First-principles data

When N₂O on a TiN(111) slab whose next N layer is fully exchanged for O (coverage 1.08 per nm², reacted: split into N2 (unbound) and O (on Ti), 1 N-O bond opened) is calculated with rev-vdW-DF2 (remark: not checked against measurements; an idealized termination; other products may be lower), the ΔE_ads, reactive, from the gas phase (exothermic < 0) is -2.76 eV.

We ran DFT-r2SCAN on a Zn atom (bonded to 4 O; 3.37 Å from the defect) at interstitial H (charge -1; as H on metal; nearest metals Ga at 1.6 Å, Zn at 2.1 Å, In at 3.1 Å, Zn at 3.2 Å and In at 3.3 Å) in amorphous In-Ga-Zn-O (In:Ga:Zn = 3:1:2) (remark: not checked against measurements; a learned potential made the glass; usually not the lowest form at this charge; includes a lasting rearrangement of the glass; without the cell's charged background, about 0.2 eV higher per unit of positive charge; with the core hole its sign may differ) and found that its initial-state Zn 1s core-level binding energy shift relative to the Zn average in the defect-free film is -0.38 eV and its initial-state chemical shift of the Zn 1s XPS binding energy from the same atom's defect-free value is 0.06 eV.

We ran DFT-HSE06 on an indium–phosphorus divacancy (VIn–VP) in cubic indium phosphide (F4̄3m) (charge -1, spin 1/2, about C3v symmetry, nucleus: In with 3 P at 2.53 to 2.54 Å, with the most spin, mean of 3 alike) (remark: this charge is never the stable one; the isotropic part lacks core polarization) and found that its ¹¹⁵In hyperfine A-tensor eigenvalue with the smallest absolute value is 266 MHz, its intermediate-magnitude principal value of the ¹¹⁵In hyperfine tensor is 268 MHz and its largest-magnitude principal value of the ¹¹⁵In hyperfine tensor is 425 MHz.

We ran rev-vdW-DF2 on the reaction of adsorbed Al(N(CH₃)₂)3 with adsorbed ScCl₃ to give adsorbed Al(N(CH₃)₂)3Cl and ScCl₂ on the Al/Sc-terminated (111) surface of Al₃Sc and found that its Sc-Cl bond length in the transition state (breaking bond) is 4.26 angstrom, its d_TS(Al-Cl), forming bond is 2.73 angstrom, its rigid-slab imaginary frequency at the first-order saddle point, given as a positive number is 70 cm^-1, its net Bader charge of the adsorbate at the transition state is -1.16 e and its ZPE correction to the forward barrier is 0.03 eV.

We ran RPBE + transition-state theory with a kT/h prefactor on a Si dangling bond (backed by three Si, a model of the Pb1 centre) near the interface of model 2 of the SiO₂/Si(001) interface (1.1 Å into the Si from interface 2, total charge 0, reaction: Si-H → H in one of that atom's back bonds) (remark: one path at one site in one model; the bonds that change differ from those named; an end point may not be fully relaxed; more than one step, with one saddle converged; the path dips below its end; the same calculation in HSE06 missed its lab check) and found that its log10 of the reverse-reaction rate per second with zero-point vibrational energy correction, 125 °C is 8.6 and its log10 of the reverse-reaction rate per second with zero-point vibrational energy correction, 400 °C is 10.6.

When the gas-phase reaction MoO2Br2 + cyclo[NHSiH2NHSiH2] → MoO(cyclo[NSiH2NHSiH2])(OH)Br2 (second reactant: a molecular model of a silazane ring of two Si; surface modeled: silicon nitride) is calculated with r²SCAN-D4//ωB97X-D3(BJ) (remark: not checked against measurements; a structure keeps a stray imaginary mode), the enthalpy of reaction at 298 K is -5.4 kJ mol⁻¹.

We ran PBEsol + Landauer transport on P_Al at the Σ5(310)[001] STGB in RuAl (CsCl structure) (areal solute density 3.55 atoms/nm²) (remark: the same calculation in r2SCAN missed its lab check on pure metals' clean boundaries; may not be converged) and found that its RA_doped − RA_clean is 0.26 fΩ m², its specific resistance is 2.50 fΩ m², its mean electron reflectance is 76.7 % and its areal Landauer conductance is 0.3063 ×10¹⁵ S/m².

When PtScGe (Pnma) (r2SCAN cell and atomic positions, with c > a > b) is calculated with PBEsol + Boltzmann transport with a constant mean free path (remark: not checked against measurements), the relative resistivity change in a transverse magnetic field (orbital effect, averaged over three axes, B times mean free path of 100 T nm) is 2.3 %, the relative resistivity change in a transverse magnetic field (orbital effect, averaged over three axes, B times mean free path of 1000 T nm) is 47 %, the orbital LMR at B × MFP = 100 T nm (mean of three axes) is 1.4 % and the orbital LMR at B × MFP = 1000 T nm (mean of three axes) is 25 %.

When the initial uptake of tetrakis(dimethylamido)hafnium after the inhibitor aniline (100 Pa; a layer with a one-molecule gap in each cell wherever it stays) on bare W(110) against β-Si₃N₄(0001) with OH and NH densities of 6.0 and 6.0 nm⁻² (precursor partial pressure 10 Pa) is calculated with transition-state theory on rev-vdW-DF2//r²SCAN+rVV10 (no better than guessing on published processes) (remark: this method missed its lab check on sticking probabilities; first steps on ideal surfaces, not a film's selectivity; the slab has a lower form; this approach missed its lab check on selectivity; uptake on W(110) may be too high), the log10(rate on W(110) / rate on hydroxylated Si₃N₄) at 150 °C is 0.0, the log10(rate on W(110) / rate on hydroxylated Si₃N₄) at 250 °C is 0.0 and the log10(rate on W(110) / rate on hydroxylated Si₃N₄) at 350 °C is 0.3.

We ran DFT-r2SCAN on an O atom (bonded to 3 In; 2.61 Å from the defect) at an O vacancy holding two H (charge +2; as one H on metal and a hydroxyl; the missing O was bonded to 2 In and 2 Ga; nearest metals Ga at 1.8 Å, Ga at 2.2 Å, In at 2.4 Å, In at 2.5 Å and Zn at 3.5 Å) in amorphous In-Ga-Zn-O (In:Ga:Zn = 4:2:3) (remark: such values missed their lab check; a learned potential made the glass) and found that its C_Q(¹⁷O) is 5.40 MHz and its asymmetry parameter of the nuclear quadrupole interaction is 0.20.

When the reaction OH* + CF3COOH → O2CCF3* + H2O (surface group's replacement) on SiO₂(101) surface (α-cristobalite) bearing 4.9 OH/nm² as single silanols (lateral cell area of 1.63 nm²) is calculated with r²SCAN+rVV10 (remark: the saddle covers only a later part of the step), the Bader charge of the reacting Si atom at the transition state is 3.36 e and the Bader charge of the reacting H atom at the transition state is 0.63 e.

When the gas-phase reaction Ta(OMe)5 → TaH(OMe)4 + HCHO is calculated with CCSD(T)//PBE0-D3(BJ) (remark: not checked against measurements; the saddle lies below the separated products), the ΔH^‡(298 K), single step is 204.7 kJ mol⁻¹.

We ran r²SCAN+rVV10 on an SnS-type monolayer of SnSe (relaxed from a polar start) (remark: not checked against measurements) and found that its shortest Sn–Se interatomic distance for Sn with 5 neighbours is 2.69 angstrom and its maximum Sn-Se distance for Sn with 5 neighbors is 3.35 angstrom.

When reacted CF2 (split into CF (on Ir and O) and F (on Ir)) on p(2×2)-O/Ir(111) (0.25 ML, fcc hollow) (0.98 nm⁻² coverage) is calculated with r²SCAN on r²SCAN+rVV10 geometries (remark: other products may be lower), the work function Φ of the adsorbate/substrate system is 6.16 eV.

When F on O's site in amorphous In-Ga-Zn oxide (In:Ga:Zn = 2:1:1) (at an O site originally bonded to Zn at 1.99 Å, Zn at 2.02 Å, In at 2.15 Å, In at 2.17 Å, Fermi level at the conduction band minimum, against ½F2 and ½O2) is calculated with DFT-r2SCAN (remark: a learned potential made the glass; not checked against measurements; one site in one model), the energy of formation for charge state +1 is -1.01 eV.

When the gas-phase reaction GaH2(NEtMe) → GaH2 + NEtMe is calculated with a collision-limit estimate on PBE0-D3(BJ) (remark: not checked against measurements), the upper limit of log10 k∞ (k∞ in s⁻¹) at 200 °C is -16.5, the upper limit of log10 k∞ (k∞ in s⁻¹) at 300 °C is -10.4 and the upper limit of log10 k∞ (k∞ in s⁻¹) at 400 °C is -6.1.

When the elementary step SiHF₃* → SiHF₂* + F* at the Ni/Si-terminated (111) surface of NiSi is calculated with optB88-vdW//rev-vdW-DF2 (remark: not checked against measurements), the reaction energy for separately adsorbed reactants and products is -0.88 eV.

We ran ωB97M-V/C-PCM//B3LYP-D4 on the aqueous cleavage of the Ti-O bond of Ti(OH)3-OSi(OH)3 (a cluster model of a silicate of Ti) by HCl (3 further explicit waters, etchant at 1 mol/L, its parts already together, a path on which the metal first binds the new group) (remark: this method missed its lab check; the metal has fewer neighbors than in many solids, so may react far more easily than its film; the metal may hold too few waters; ωB97M-V's barriers on metals are below measured ones; forms with a further bridge, which can be much lower, were left out) and found that its largest free energy barrier at 25 °C measured from the reactants or any preceding minimum is 44.7 kJ mol⁻¹ and its log10 of the Eyring rate constant per bond (s⁻¹) at 25 °C and 1 M preassociated etchant is 5.0.

When the gas-phase reaction Y(NEt2)3 → Y(NHEt)(NEt2)2 + C2H4 is calculated with CCSD(T)//PBE0-D3(BJ) (remark: not checked against measurements), the reaction enthalpy at 298 K is 82.6 kJ mol⁻¹.

When the aqueous Si(SiH₃)₂F-H + OH⁻ reaction (Si-H cleavage, Si cluster model) (3 added explicit waters, c(etchant) = 1 mol/L, along the associative path) is calculated with PBE0-D3(BJ)/SMD//B3LYP-D4 (remark: this method missed its lab check), the relative Gibbs energy of the pre-reactive complex (25 °C, separated reactants as zero) is 37.6 kJ mol⁻¹, the G_rel of the intermediate (adduct, 25 °C, separated reactants as reference) is -11.4 kJ mol⁻¹, the ΔG(TS2) vs. separated reactants (Si-H breaks, 2 H transfers, 25 °C) is 25.9 kJ mol⁻¹ and the ΔG_PC relative to isolated reactants (T = 25 °C) is -84.7 kJ mol⁻¹.

When CH adsorbed on Ru(0001) with an O precoverage of 11.8 nm⁻² (lateral cell area: 1.02 nm²) is calculated with r²SCAN+rVV10//rev-vdW-DF2 (remark: the same calculation in rev-vdW-DF2 missed its lab check on clean surfaces), the formation energy relative to CH₄(g) and H₂(g) is 1.21 eV and the adsorption energy relative to that on the clean surface (positive = destabilized) is 0.76 eV.

When a Zn atom (bonded to 4 O at 1.92 to 2.13 Å) (the higher in coupling of 2 such) in amorphous In-Zn oxide (In:Zn = 1:5) (defect-free, quenched sample 2) is calculated with HSE06 on r²SCAN geometries (remark: such values missed their lab check; a learned potential made the glass), the ⁶⁷Zn quadrupolar coupling constant C_Q is 29.1 MHz.

We ran r²SCAN + harmonic transition-state theory on diffusion of interstitial boron in ruthenium monosilicide (Pm3̄m) (remark: not checked against measurements; most of the impurity would be trapped at vacancies, so a measured diffusivity would be lower) and found that its common logarithm of the diffusion constant in m² s⁻¹ at 100 °C is -27.9, its common logarithm of the diffusion constant in m² s⁻¹ at 400 °C is -18.1, its common logarithm of the diffusion constant in m² s⁻¹ at 800 °C is -13.6, its effective activation energy of diffusivity, −k_B d(ln D)/d(1/T), at 400 °C is 1.62 eV and its base-10 logarithm of the Arrhenius prefactor for diffusion in m²/s at 400 °C is -6.0.

We ran HSE06-D3//r²SCAN+rVV10 on ZnEt2 adsorbed on Ge(100)-(2×1), with one Cl on each dimer atom (associative (non-dissociative) adsorption at 0.78 nm⁻²) (remark: not checked against measurements; at best metastable, as a reacted form is lower in r2SCAN+rVV10) and found that its energy of adsorption, negative when adsorption is favorable is -0.42 eV.